DFT results

- YScC (space group No. 10), +0.8% uniaxial strain along [010]: MVS calculated energy band gap 0.00 eV
- GaAl2B2As5 (space group No. 160): optB88-vdW atomic volume 19.7 Å3/atom
- BeCuGe2As4 (space group No. 121): GGA-PBEsol (remark: without LO-TO splitting) ω_max(Γ) 503 cm^-1
- Li2SrCaBi2 (space group No. 164): PET-MAD-S 1.6 (machine-learned potential) elastic stiffness constant C44 25.22 GPa, Voigt-Reuss-Hill Poisson ratio ν_VRH 0.171, isotropic aggregate VP 3.334 km s⁻¹, transverse wave speed cT in a polycrystalline solid 2.101 km s⁻¹, Debye temperature derived from elastic moduli 227.5 K
- Nb2MoPt (space group No. 225): HSE06 calculated energy band gap 0.00 eV
- MnCo (space group No. 51), at 2 GPa: LDA (VWN) DOS within ~0.2 eV of EF 0.976 states/eV per atom, ⟨vF⟩ 2.823 10⁵ m/s
- La2PtSi3 (space group C2): HSE06 atomic volume 21.6 Å3/atom
- CaP4 (space group No. 14): r²SCAN harmonic average of the effective mass of holes over crystal directions 0.577 m_e
- CuAl (space group Pmma): r²SCAN DOS within ~0.4 eV of EF 0.197 states/eV per atom, GH 59.97 GPa, Hill-averaged Young's modulus 156.1 GPa, highest Gamma-point phonon wavenumber of the calculated cell 335.1 cm^-1, Voigt-Reuss-Hill Poisson ratio ν_VRH 0.302, isotropic aggregate VP 6.040 km s⁻¹ [measured: CuAl (body-centred orthorhombic): Young's modulus = 138 GPa]
- La2Ag3Al (space group Cm): r²SCAN room-temperature resistivity 74.5 μΩ cm
- La3Zn2Ga (space group No. 123), +0.75% biaxial strain in the (100) plane: AM05 DOS within ~0.2 eV of EF 1.102 states/eV per atom
- TiSi3C4 (space group No. 160): SCAN+rVV10 harmonic average of the effective mass of holes over crystal directions 0.699 m_e
- Ca4H6BrCl (space group No. 12): optB88-vdW (remark: doubtful: it includes the strain energy of another functional's geometry) formation enthalpy -1.17 eV/atom
- TaVIr2O8 (space group No. 71): GGA-PBEsol DOS within ~0.4 eV of EF 0.396 states/eV per atom, degree of spin polarisation around EF 29.00 %, largest atomic spin magnetic moment 0.851 μ_B
- NaAuC2 (space group No. 12): rSCAN calculated energy band gap 1.26 eV
- In2Ga2Te5Se (space group No. 8): r²SCAN+D3(BJ) crystal density 5.787 g cm⁻³, mean nearest-neighbor separation 2.639 Å, lattice parameter a 21.73 Å, cell parameter along the b axis 4.157 Å, lattice constant c 6.917 Å, β (conventional cell) 94.00 °
- In (space group R-3m): r²SCAN (remark: without LO-TO splitting) ω_max(Γ) 186 cm^-1
- InGaPBi (space group No. 156): r²SCAN (remark: without LO-TO splitting) ω_max(Γ) 320 cm^-1
- Na2H6PtO6 (space group No. 147): HSE06+D3 calculated energy band gap 4.55 eV
- CdHg2S3 (space group Cmc21): Stillinger-Weber (force field) incompressibility 66 GPa
- PdAu2InSb (space group No. 156): GGA-PBEsol (remark: doubtful: the cell is unstable against strain in DFT) elastic stiffness constant C11 118.7 GPa, elastic stiffness constant C12 118.8 GPa, elastic stiffness constant C13 100.6 GPa, elastic stiffness constant C33 84.55 GPa, elastic stiffness constant C44 23.80 GPa
- CoPt5Fe2 (space group No. 139): r²SCAN frequency of the lowest Γ-point optical mode (negative values denote imaginary frequencies) 58.12 cm^-1
- Zr4V2CN5 (space group No. 156): r²SCAN DOS within ~0.4 eV of EF 0.436 states/eV per atom
- LaMgNi2Ga2 (space group No. 164), at 3 GPa: LDA (VWN) DOS within ~0.2 eV of EF 0.611 states/eV per atom
- TiMg2 (space group No. 191): EAM (force field) frequency of the lowest Γ-point optical mode (negative values denote imaginary frequencies) -93.48 cm^-1
- SrMg2Sb2 (space group No. 139): SCAN optical transition energy (median) 3.311 eV
- SbPSSe2 (space group No. 8): MACE-MPA-0+D3(BJ) (machine-learned potential) atomic volume 25.2 Å3/atom
- RbAgSe (space group No. 129): GGA-PBEsol atomic volume 27.0 Å3/atom
- PbZn3SeTe3 (space group No. 25): PET-MAD-S 1.6 (machine-learned potential) atomic volume 31.1 Å3/atom
- MgAg2SiSe4 (space group I-42m): r²SCAN frequency of the lowest Γ-point optical mode (negative values denote imaginary frequencies) 38.70 cm^-1
- rhombohedral EuOF: HSE06 magnetic moment per atom 2.00 μB/atom
- Li3GaI4 (space group No. 139): r²SCAN orientationally averaged electronic relative permittivity εr,∞ 5.147, orientationally averaged refractive index in the long-wavelength limit 2.269